Task: estimate the DFT-PBEsol result for AsTaO4 (Cmmm, no. 65).
Answer: volume 12 Å³/atom